First-principles data

DFT-PBEsol run on NaBiS₂ in R3m finished: elastic stiffness coefficient c13 = 21.12 GPa, elastic stiffness coefficient c33 = 78.83 GPa, elastic stiffness coefficient c44 = 9.62 GPa, Voigt-Reuss-Hill Poisson ratio ν_VRH = 0.314, isotropic aggregate VP = 3.626 km s⁻¹, transverse sound velocity vt of the polycrystalline aggregate = 1.888 km s⁻¹
DFT-PBEsol run on LiAl₂NbO₆ in R3 finished: elastic stiffness coefficient c13 = 79.13 GPa, elastic stiffness coefficient c33 = 273.2 GPa, elastic stiffness coefficient c44 = 73.72 GPa, Voigt-Reuss-Hill Poisson ratio ν_VRH = 0.283, isotropic aggregate VP = 7.989 km s⁻¹, transverse sound velocity vt of the polycrystalline aggregate = 4.397 km s⁻¹
DFT-PBEsol run on In2O6BrCl in R3m finished: elastic stiffness coefficient c13 = 10.64 GPa, elastic stiffness coefficient c33 = 15.75 GPa, elastic stiffness coefficient c44 = 7.23 GPa, Voigt-Reuss-Hill Poisson ratio ν_VRH = 0.289, isotropic aggregate VP = 2.608 km s⁻¹, transverse sound velocity vt of the polycrystalline aggregate = 1.422 km s⁻¹
DFT-PBEsol run on BaCdO₂ in P4/mmm finished: elastic stiffness coefficient c13 = 58.63 GPa, elastic stiffness coefficient c33 = 168.8 GPa, elastic stiffness coefficient c44 = 41.33 GPa, Voigt-Reuss-Hill Poisson ratio ν_VRH = 0.313, isotropic aggregate VP = 4.611 km s⁻¹, transverse sound velocity vt of the polycrystalline aggregate = 2.406 km s⁻¹
DFT-PBEsol run on W2CoPt9 in P4/mmm finished: elastic stiffness coefficient c13 = 238.2 GPa, elastic stiffness coefficient c33 = 387.3 GPa, elastic stiffness coefficient c44 = 142.7 GPa, largest on-site spin moment = 1.868 Bohr magnetons, Voigt-Reuss-Hill Poisson ratio ν_VRH = 0.329, isotropic aggregate VP = 4.608 km s⁻¹
DFT (r2SCAN) run on RbCoO2 in P63/mmc finished: elastic stiffness coefficient c13 = 62.27 GPa, elastic stiffness coefficient c33 = 258.4 GPa, elastic stiffness coefficient c44 = 60.81 GPa, Voigt-Reuss-Hill Poisson ratio ν_VRH = 0.248, isotropic aggregate VP = 6.456 km s⁻¹, transverse sound velocity vt of the polycrystalline aggregate = 3.735 km s⁻¹
DFT-PBEsol run on ZrMn₆GaSn₅ in P6̄m2 finished: elastic stiffness coefficient c13 = 55.31 GPa, elastic stiffness coefficient c33 = 279.4 GPa, elastic stiffness coefficient c44 = 67.85 GPa, largest on-site spin moment = 2.294 Bohr magnetons, Voigt-Reuss-Hill Poisson ratio ν_VRH = 0.235, isotropic aggregate VP = 5.388 km s⁻¹
DFT (r2SCAN) run on Mo7Co in R-3m (remark: not the ground state) finished: elastic stiffness coefficient c13 = 177.9 GPa, elastic stiffness coefficient c33 = 410.9 GPa, elastic stiffness coefficient c44 = 107.6 GPa, largest on-site spin moment = 1.888 Bohr magnetons, Voigt-Reuss-Hill Poisson ratio ν_VRH = 0.311, isotropic aggregate VP = 6.340 km s⁻¹
BEEF-vdW run on Rb₂K₂CdP₂ in R3̄m finished: elastic stiffness coefficient c13 = 6.03 GPa, elastic stiffness coefficient c33 = 35.94 GPa, elastic stiffness coefficient c44 = 5.45 GPa, Voigt-Reuss-Hill Poisson ratio ν_VRH = 0.283, isotropic aggregate VP = 3.117 km s⁻¹, transverse sound velocity vt of the polycrystalline aggregate = 1.714 km s⁻¹
DFT-PBEsol run on Y₄FeZn₃ in P4/mmm finished: elastic stiffness coefficient c13 = 52.25 GPa, elastic stiffness coefficient c33 = 93.08 GPa, elastic stiffness coefficient c44 = 36.31 GPa, largest on-site spin moment = 1.598 Bohr magnetons, Voigt-Reuss-Hill Poisson ratio ν_VRH = 0.301, isotropic aggregate VP = 4.193 km s⁻¹
DFT (r2SCAN) run on AuAlSe2 in R-3m finished: elastic stiffness coefficient c13 = 40.82 GPa, elastic stiffness coefficient c33 = 282.3 GPa, elastic stiffness coefficient c44 = 7.87 GPa, Voigt-Reuss-Hill Poisson ratio ν_VRH = 0.352
DFT (r2SCAN) run on WFe₂Ni₅ in I4/mmm finished: elastic stiffness coefficient c13 = 177.6 GPa, elastic stiffness coefficient c33 = 328.2 GPa, elastic stiffness coefficient c44 = 135.0 GPa, largest on-site spin moment = 2.720 Bohr magnetons, Voigt-Reuss-Hill Poisson ratio ν_VRH = 0.312, isotropic aggregate VP = 5.724 km s⁻¹
r2SCAN+D3(BJ) run on BiBr₃ in R3̄ finished: elastic stiffness coefficient c13 = 4.77 GPa, elastic stiffness coefficient c33 = 16.76 GPa, elastic stiffness coefficient c44 = 4.83 GPa, Voigt-Reuss-Hill Poisson ratio ν_VRH = 0.278
DFT (r2SCAN) run on RhCo₂Ir₂Al₅ in P4/mmm finished: elastic stiffness coefficient c13 = 140.4 GPa, elastic stiffness coefficient c33 = 361.8 GPa, elastic stiffness coefficient c44 = 142.8 GPa, largest on-site spin moment = 0.615 Bohr magnetons, Voigt-Reuss-Hill Poisson ratio ν_VRH = 0.248, isotropic aggregate VP = 6.335 km s⁻¹
DFT (r2SCAN) run on Ca₂NiO₃F in P4/nmm finished: elastic stiffness coefficient c13 = 90.87 GPa, elastic stiffness coefficient c33 = 202.8 GPa, elastic stiffness coefficient c44 = 40.54 GPa, largest on-site spin moment = 0.837 Bohr magnetons, Voigt-Reuss-Hill Poisson ratio ν_VRH = 0.319, isotropic aggregate VP = 7.023 km s⁻¹
rVV10 run on Tl₂HCl in P4/mmm finished: elastic stiffness coefficient c13 = 6.19 GPa, elastic stiffness coefficient c33 = 61.06 GPa, elastic stiffness coefficient c44 = 2.59 GPa, Voigt-Reuss-Hill Poisson ratio ν_VRH = 0.354
DFT-PBEsol run on Ba2SrBr6 in P-62m finished: elastic stiffness coefficient c13 = 23.67 GPa, elastic stiffness coefficient c33 = 45.95 GPa, elastic stiffness coefficient c44 = 17.68 GPa, Voigt-Reuss-Hill Poisson ratio ν_VRH = 0.310, isotropic aggregate VP = 3.271 km s⁻¹, transverse sound velocity vt of the polycrystalline aggregate = 1.716 km s⁻¹
PBEsol+D3 run on SrGeF in R-3m finished: elastic stiffness coefficient c13 = 34.90 GPa, elastic stiffness coefficient c33 = 99.50 GPa, elastic stiffness coefficient c44 = 41.87 GPa, Voigt-Reuss-Hill Poisson ratio ν_VRH = 0.251, isotropic aggregate VP = 4.786 km s⁻¹, transverse sound velocity vt of the polycrystalline aggregate = 2.760 km s⁻¹
DFT (r2SCAN) run on Sc₂Co₄SnGe in P4/nmm finished: elastic stiffness coefficient c13 = 101.0 GPa, elastic stiffness coefficient c33 = 265.6 GPa, elastic stiffness coefficient c44 = 91.68 GPa, largest on-site spin moment = 0.954 Bohr magnetons, Voigt-Reuss-Hill Poisson ratio ν_VRH = 0.265, isotropic aggregate VP = 5.840 km s⁻¹
DFT-PBEsol run on Rb₄CdAs₂ in R3̄m finished: elastic stiffness coefficient c13 = 6.80 GPa, elastic stiffness coefficient c33 = 33.58 GPa, elastic stiffness coefficient c44 = 4.32 GPa, Voigt-Reuss-Hill Poisson ratio ν_VRH = 0.297, isotropic aggregate VP = 2.592 km s⁻¹, transverse sound velocity vt of the polycrystalline aggregate = 1.393 km s⁻¹
rVV10 run on FeRh₄ZnSn₂ in P4/mmm (remark: not the ground state) finished: elastic stiffness coefficient c13 = 150.4 GPa, elastic stiffness coefficient c33 = 202.6 GPa, elastic stiffness coefficient c44 = 76.77 GPa, largest on-site spin moment = 3.134 Bohr magnetons, E_MCA (positive: easy axis, negative: easy plane) = -0.062 meV/atom, E_MCA/V (easy axis positive) = -0.636 MJ/m³
BEEF-vdW run on Sr₂SI₂ in R3̄m finished: elastic stiffness coefficient c13 = 6.25 GPa, elastic stiffness coefficient c33 = 18.01 GPa, elastic stiffness coefficient c44 = 3.69 GPa, Voigt-Reuss-Hill Poisson ratio ν_VRH = 0.276
DFT (LDA) run on LiGeBiTe₃ in P3m1 finished: elastic stiffness coefficient c13 = 26.48 GPa, elastic stiffness coefficient c33 = 60.21 GPa, elastic stiffness coefficient c44 = 25.34 GPa, Voigt-Reuss-Hill Poisson ratio ν_VRH = 0.253, isotropic aggregate VP = 3.276 km s⁻¹, transverse sound velocity vt of the polycrystalline aggregate = 1.885 km s⁻¹
DFT-PBEsol run on Ti₄CoPd in P4/mmm finished: elastic stiffness coefficient c13 = 139.7 GPa, elastic stiffness coefficient c33 = 179.8 GPa, elastic stiffness coefficient c44 = 84.83 GPa, largest on-site spin moment = 0.478 Bohr magnetons, Voigt-Reuss-Hill Poisson ratio ν_VRH = 0.334, isotropic aggregate VP = 5.904 km s⁻¹
DFT (r2SCAN) run on Hf2PtNiGe2 in R3m finished: elastic stiffness coefficient c13 = 101.5 GPa, elastic stiffness coefficient c33 = 283.2 GPa, elastic stiffness coefficient c44 = 74.46 GPa, Voigt-Reuss-Hill Poisson ratio ν_VRH = 0.293, isotropic aggregate VP = 4.737 km s⁻¹, transverse sound velocity vt of the polycrystalline aggregate = 2.563 km s⁻¹
DFT (LDA) run on Pb₃F₄Br₂ in P3̄m1 finished: elastic stiffness coefficient c13 = 35.36 GPa, elastic stiffness coefficient c33 = 58.54 GPa, elastic stiffness coefficient c44 = 14.88 GPa, Voigt-Reuss-Hill Poisson ratio ν_VRH = 0.359
rev-vdW-DF2 run on Sc₂S₂Se in R3m finished: elastic stiffness coefficient c13 = 12.93 GPa, elastic stiffness coefficient c33 = 47.98 GPa, elastic stiffness coefficient c44 = 11.67 GPa, Voigt-Reuss-Hill Poisson ratio ν_VRH = 0.246
DFT-PBEsol run on Pt₂CuZn in I4/mmm finished: elastic stiffness coefficient c13 = 192.3 GPa, elastic stiffness coefficient c33 = 230.3 GPa, elastic stiffness coefficient c44 = 100.8 GPa, Voigt-Reuss-Hill Poisson ratio ν_VRH = 0.354, isotropic aggregate VP = 4.398 km s⁻¹, transverse sound velocity vt of the polycrystalline aggregate = 2.091 km s⁻¹
DFT-PBEsol run on Al₂GeS in I4̄2d finished: elastic stiffness coefficient c13 = 50.44 GPa, elastic stiffness coefficient c33 = 99.81 GPa, elastic stiffness coefficient c44 = 42.05 GPa, median optical transition energy = 3.594 eV, Voigt-Reuss-Hill Poisson ratio ν_VRH = 0.290, isotropic aggregate VP = 6.029 km s⁻¹
vdW-DF-cx run on Sr₂TeCl₂ in R3̄m finished: elastic stiffness coefficient c13 = 18.50 GPa, elastic stiffness coefficient c33 = 31.57 GPa, elastic stiffness coefficient c44 = 14.49 GPa, Voigt-Reuss-Hill Poisson ratio ν_VRH = 0.293
HISS run on Hf₄N₂O₅ in I4cm finished: elastic stiffness coefficient c13 = 133.4 GPa, elastic stiffness coefficient c33 = 478.2 GPa, elastic stiffness coefficient c44 = 109.9 GPa, Voigt-Reuss-Hill Poisson ratio ν_VRH = 0.275, isotropic aggregate VP = 6.370 km s⁻¹, transverse sound velocity vt of the polycrystalline aggregate = 3.551 km s⁻¹
DFT (r2SCAN) run on Sr2SiO4 in I4/mmm finished: elastic stiffness coefficient c13 = 90.32 GPa, elastic stiffness coefficient c33 = 254.6 GPa, elastic stiffness coefficient c44 = 75.17 GPa, Voigt-Reuss-Hill Poisson ratio ν_VRH = 0.248, isotropic aggregate VP = 6.966 km s⁻¹, transverse sound velocity vt of the polycrystalline aggregate = 4.030 km s⁻¹